{"compound": "ferroelectric Pca2_1 HfO2(001) film sandwiched between Mo(110) electrodes under short-circuit conditions", "system": "8 cation planes thick, bcc Mo strained to fit the film, abrupt single-domain model, polarization counted from cubic fluorite, with 1/2 H added for each outermost cation at its top interface, polarized toward the top interface", "method": "HSE06 band edges on the r²SCAN+rVV10 line-up", "remark": "this method missed its lab check", "electron barrier (interface that the polarization points away from) [eV]": 2.36, "electron barrier (interface that the polarization points toward) [eV]": 2.68, "hole barrier (interface that the polarization points away from) [eV]": 3.79, "hole barrier (interface that the polarization points toward) [eV]": 3.47}
{"compound": "a shorted capacitor of wurtzite Al0.86B0.14N (0001) between N-ended MoN(0001) electrodes", "system": "8 cation planes thick, ordered alloy with zigzag chains of the rarer cation, NiAs-type MoN strained to fit the film, abrupt single-domain model", "method": "HSE06 band edges on the r²SCAN+rVV10 line-up", "remark": "this method missed its lab check; the electrode is strained by up to 6.4%; an electrode reconstructed; sensitive to spin", "electron barrier (interface that the polarization points away from) [eV]": 4.54, "electron barrier (interface that the polarization points toward) [eV]": 3.02, "hole barrier (interface that the polarization points away from) [eV]": 1.20, "hole barrier (interface that the polarization points toward) [eV]": 2.72}
{"compound": "ferroelectric Pca2_1 Hf0.5Zr0.5O2(111) film sandwiched between Ru(0001) electrodes under short-circuit conditions", "system": "6 cation planes thick, ordered alloy, hcp Ru strained to fit the film, abrupt single-domain model, polarization counted from cubic fluorite, with Pt in place of the metal of the electrode's first plane at its top interface, polarized toward the top interface", "method": "LDA on r²SCAN+rVV10 geometries", "remark": "the same calculation in HSE06 missed its lab check", "electron barrier (interface that the polarization points away from) [eV]": 1.52, "electron barrier (interface that the polarization points toward) [eV]": 1.77, "hole barrier (interface that the polarization points away from) [eV]": 2.45, "hole barrier (interface that the polarization points toward) [eV]": 2.21}
{"compound": "a shorted capacitor of polar (Pca21) Hf0.5Zr0.5O2 (001) between O-ended IrO2(100) electrodes", "system": "8 cation planes thick, ordered alloy, rutile IrO2 strained to fit the film, abrupt single-domain model, polarization counted from cubic fluorite, with 1 O removed for each outermost cation at its top interface, polarized away from the top interface", "method": "TASK on r²SCAN+rVV10 geometries", "remark": "the same calculation in HSE06 missed its lab check; an electrode reconstructed", "electron barrier (interface that the polarization points away from) [eV]": 2.83, "electron barrier (interface that the polarization points toward) [eV]": 1.93, "hole barrier (interface that the polarization points away from) [eV]": 2.48, "hole barrier (interface that the polarization points toward) [eV]": 3.38}
{"compound": "short-circuited Ir(111)/Hf0.5Zr0.5O2(111)/Ir(111) capacitor with the film in the ferroelectric Pca2_1 phase", "system": "6 cation planes thick, ordered alloy, fcc Ir strained to fit the film, abrupt single-domain model, polarization counted from cubic fluorite, with 1/2 F added for each outermost cation at its top interface, polarized away from the top interface", "method": "PBEsol on r²SCAN+rVV10 geometries", "remark": "the same calculation in HSE06 missed its lab check", "electron barrier (interface that the polarization points away from) [eV]": 2.04, "electron barrier (interface that the polarization points toward) [eV]": 2.01, "hole barrier (interface that the polarization points away from) [eV]": 1.97, "hole barrier (interface that the polarization points toward) [eV]": 2.00}
{"compound": "a shorted capacitor of polar (Pca21) Hf0.5Zr0.5O2 (001) between NiO2-ended LaNiO3(001) electrodes", "system": "8 cation planes thick, ordered alloy, cubic perovskite LaNiO3 strained to fit the film, abrupt single-domain model, polarization counted from cubic fluorite", "method": "LDA on r²SCAN+rVV10 geometries", "remark": "the same calculation in HSE06 missed its lab check; the electrode is strained by up to 6.2%; an electrode reconstructed; a band edge is near the Fermi level in r2SCAN+rVV10, so carriers may spill into the film", "electron barrier (interface that the polarization points away from) [eV]": 3.84, "electron barrier (interface that the polarization points toward) [eV]": 3.84, "hole barrier (interface that the polarization points away from) [eV]": 0.15, "hole barrier (interface that the polarization points toward) [eV]": 0.14}
{"compound": "wurtzite Al0.67Sc0.33N(0001) film sandwiched between Ti-terminated TiN(111) electrodes under short-circuit conditions", "system": "8 cation planes thick, ordered alloy with zigzag chains of the rarer cation, rock-salt TiN strained to fit the film, single domain, with 1/3 F added for each outermost cation at its top interface, polarized away from the top interface", "method": "HSE06 band edges on the r²SCAN+rVV10 line-up", "remark": "this method missed its lab check; the electrode is strained by up to 5.6%; an interface reacted; a band edge is near the Fermi level in r2SCAN+rVV10, so carriers may spill into the film", "electron barrier (interface that the polarization points away from) [eV]": 0.64, "electron barrier (interface that the polarization points toward) [eV]": 2.13, "hole barrier (interface that the polarization points away from) [eV]": 3.57, "hole barrier (interface that the polarization points toward) [eV]": 2.08}
{"compound": "a shorted capacitor of monoclinic (P21/c) Hf0.5Zr0.5O2 (001) between Rh(110) electrodes", "system": "8 cation planes thick, ordered alloy, clamped to the polar phase's lattice, twofold axis a along the polar phase's long axis, fcc Rh strained to fit the film, abrupt single-domain model", "method": "RPBE on r²SCAN+rVV10 geometries", "remark": "the same calculation in HSE06 missed its lab check", "electron barrier (mean of both interfaces) [eV]": 1.31, "hole barrier (mean of both interfaces) [eV]": 2.60}
{"compound": "shorted FeCAP made of (001)-oriented Pca21 Hf0.5Zr0.5O2 and (111)-oriented, titanium-terminated TiN electrodes", "system": "8 cation planes thick, ordered alloy, rock-salt TiN strained to fit the film, abrupt single-domain model, polarization counted from cubic fluorite, with 1/2 N added for each outermost cation at its top interface, polarized toward the top interface", "method": "LDA on r²SCAN+rVV10 geometries", "remark": "the same calculation in HSE06 missed its lab check; a band edge is near the Fermi level in r2SCAN+rVV10, so carriers may spill into the film; electrons in the film probably pin an interface's barrier", "electron barrier (interface that the polarization points toward) [eV]": 0.23}
{"compound": "Pt(111)/w-AlN(0001)/Pt(111) capacitor in short circuit", "system": "8 cation planes thick, fcc Pt strained to fit the film, abrupt single-domain model, with 1/3 N added for each outermost cation at its top interface, polarized toward the top interface", "method": "LDA on r²SCAN+rVV10 geometries", "remark": "the same calculation in HSE06 missed its lab check; an electrode reconstructed", "electron barrier (interface that the polarization points away from) [eV]": 3.09, "electron barrier (interface that the polarization points toward) [eV]": 2.64, "hole barrier (interface that the polarization points away from) [eV]": 1.21, "hole barrier (interface that the polarization points toward) [eV]": 1.66}
{"compound": "wurtzite Zn0.67Mg0.33O(0001) film sandwiched between Al-terminated RuAl(001) electrodes under short-circuit conditions", "system": "8 cation planes thick, ordered alloy with zigzag chains of the rarer cation, CsCl-type RuAl strained to fit the film, abrupt single-domain model", "method": "HSE06 band edges on the r²SCAN+rVV10 line-up", "remark": "this method missed its lab check; the electrode is strained by up to 5.9%; sensitive to the k-mesh; carriers spilled into the film in r2SCAN+rVV10, so barriers and fields reflect a pinned band edge, not the interface", "electron barrier (interface that the polarization points away from) [eV]": 0.09, "electron barrier (interface that the polarization points toward) [eV]": -0.24, "hole barrier (interface that the polarization points away from) [eV]": 3.37, "hole barrier (interface that the polarization points toward) [eV]": 3.70}
{"compound": "wurtzite Al0.67Sc0.33N(0001) film sandwiched between V-terminated VN(111) electrodes under short-circuit conditions", "system": "8 cation planes thick, ordered alloy with zigzag chains of the rarer cation, rock-salt VN strained to fit the film, abrupt single-domain model", "method": "PBEsol in Quantum ESPRESSO on r²SCAN+rVV10 geometries", "remark": "the same calculation in HSE06 missed its lab check; an electrode reconstructed", "electron barrier (interface that the polarization points away from) [eV]": 0.59, "electron barrier (interface that the polarization points toward) [eV]": 1.29, "hole barrier (interface that the polarization points away from) [eV]": 2.26, "hole barrier (interface that the polarization points toward) [eV]": 1.56}